r2SCAN+D4 predicts that C1 Nb2 Se2 in #166 has a density ρ of 6.74 g/cm3 and a D(EF) of 0.15 per eV per atom.